* tetragonal RuTa₂ (space group P4/mmm), (1 0 1) face, thickness t = 12.1 Å: AM05 DOS within ~0.2 eV of E_F 0.948 states/eV per atom
* orthorhombic Sn₄Al (space group Ccce), (0 0 1) face, thickness t = 13.2 Å: EV93 (remark: doubtful) DOS within ~0.2 eV of E_F 0.471 states/eV per atom
* monoclinic VNbC (space group C2/m), (0 1 0) face, thickness t = 6.0 Å: DFT-r2SCAN DOS within ~0.2 eV of E_F 0.707 states/eV per atom
* hexagonal CuNi₂Ru (space group P6̄m2), (112̄0) face, thickness t = 6.4 Å: DFT-r2SCAN DOS within ~0.2 eV of E_F 1.431 states/eV per atom
* Ta3Cu2Al3 (space group P3m1), (11-20) surface, 10.9 Å film: HISS DOS within ~0.2 eV of E_F 0.334 states/eV per atom
* Ta6WMo (space group I4/mmm), (100) surface, 6.9 Å film: DFT-HSE06 DOS within ~0.2 eV of E_F 0.977 states/eV per atom
* trigonal Y₃Sb₂Se (space group P3̄m1), (112̄0) face, thickness t = 8.5 Å: HISS+SOC DOS within ~0.2 eV of E_F 0.375 states/eV per atom
* tetragonal ZnPt₅Rh₄ (space group P4/mmm), (1 1 0) face, thickness t = 3.9 Å: DFT-HSE06 DOS within ~0.2 eV of E_F 1.009 states/eV per atom
* hexagonal Ni₃Ru₅ (space group P6̄m2), (112̄0) face, thickness t = 4.0 Å: DFT-HSE06 DOS within ~0.2 eV of E_F 0.723 states/eV per atom
* hexagonal AuIr₂La₃Mg₃ (space group P6̄2m): SOGGA DOS within ~0.2 eV of E_F 0.699 states/eV per atom
* Zn₂CaSr₃, (110)-cut slab, around 8 angstroms thick, outermost calcium swapped out for barium: BEEF-vdW DOS within ~0.2 eV of E_F 1.030 states/eV per atom
* orthorhombic AgPtLa₂Mg₄ (space group Amm2), (0 1 0) face, thickness t = 4.4 Å: r2SCAN+SOC DOS within ~0.2 eV of E_F 0.721 states/eV per atom
* Sn₂SrGe₂, (112̄0)-cut slab, roughly 10 angstroms thick, using the ordered phase's crystallographic axes, outermost tin atoms replaced by indium: DFT-PBEsol DOS within ~0.2 eV of E_F 0.401 states/eV per atom
* tetragonal CuPt₂Ti (space group P4/mmm), (1 1 0) face, thickness t = 11.4 Å: DFT-PBEsol DOS within ~0.2 eV of E_F 0.376 states/eV per atom
* FeCo8Ni3 (space group P-31m), (10-10) surface, 11.1 Å film: DFT-HSE06 (remark: doubtful: the run may have ended in a false, metastable or unconverged electronic or spin state) DOS within ~0.2 eV of E_F 0.214 states/eV per atom, spin polarisation in the vicinity of the Fermi level -5.12 %
* hexagonal Ag₃Pd (space group P6₃/mmc): DFT-HSE06 DOS within ~0.2 eV of E_F 0.234 states/eV per atom
* TaNbGe4 (space group C2/m), (110) surface, 9.4 Å film: DFT-PBEsol DOS within ~0.2 eV of E_F 0.560 states/eV per atom
* trigonal Bi₂Hg (space group P3̄m1), (101̄1) face, thickness t = 9.4 Å: DFT-HSE06 DOS within ~0.2 eV of E_F 0.213 states/eV per atom
* tetragonal GaZn₄Ca₅ (space group P4/mmm), (1 0 1) face, thickness t = 10.6 Å: DFT-r2SCAN DOS within ~0.2 eV of E_F 0.510 states/eV per atom
* orthorhombic Au₂K₂Cs (space group Cmc2₁), (1 0 0) face, thickness t = 7.7 Å: DFT-PBEsol DOS within ~0.2 eV of E_F 0.544 states/eV per atom
* Ni3Ge (space group Pmmn): DFT-r2SCAN DOS within ~0.2 eV of E_F 0.621 states/eV per atom
* hexagonal Ga₃Rh₂RuSc₃ (space group P6̄2m): BEEF-vdW DOS within ~0.2 eV of E_F 0.767 states/eV per atom
* Y3PtAu2In3 (space group P-62m), (10-10) surface, 13.3 Å film: DFT-r2SCAN (remark: doubtful) DOS within ~0.2 eV of E_F 0.660 states/eV per atom
* hexagonal Al₃AgY₃Ge₂ (space group P6̄2m), (101̄0) face, thickness t = 12.1 Å: DFT-HSE06 (remark: doubtful) DOS within ~0.2 eV of E_F 0.397 states/eV per atom
* Ti3VCo4 (space group P4/mmm), (110) surface, 6.2 Å film: DFT-r2SCAN (remark: doubtful) DOS within ~0.2 eV of E_F 0.715 states/eV per atom, spin polarisation in the vicinity of the Fermi level 4.56 %, maximum atom-resolved spin moment 1.819 μB
* monoclinic AlAu₂Ca₂ (space group C2/c), (1 0 0) face, thickness t = 14.8 Å: r2SCAN-L DOS within ~0.2 eV of E_F 0.521 states/eV per atom
* tetragonal Cu₃La₂Ca (space group P4/mmm): DFT-PBEsol DOS within ~0.2 eV of E_F 0.870 states/eV per atom
* hexagonal hafnium(III) nitride (HfN) (space group P6₃/mmc), (101̄0) face, thickness t = 10.8 Å: r2SCAN+D3(BJ) DOS within ~0.2 eV of E_F 0.358 states/eV per atom
* orthorhombic CoFe₃Mn (space group Imm2), (1 0 0) face, thickness t = 3.6 Å: DFT-PBEsol (remark: doubtful) DOS within ~0.2 eV of E_F 1.157 states/eV per atom, spin polarisation in the vicinity of the Fermi level -43.20 %, maximum atom-resolved spin moment 3.601 μB
* Mn₂VNb, (110)-cut slab, around 10 angstroms thick, outermost manganese swapped out for rhenium: DFT-r2SCAN DOS within ~0.2 eV of E_F 0.702 states/eV per atom
* tetragonal WTa₂B₂ (space group P4/mbm), (1 0 0) face, thickness t = 9.1 Å: vdW-DF3-opt1 DOS within ~0.2 eV of E_F 0.535 states/eV per atom
* orthorhombic ZnTa₂Ti₂ (space group Fmmm), (0 1 0) face, thickness t = 4.3 Å: DFT-PBEsol DOS within ~0.2 eV of E_F 1.336 states/eV per atom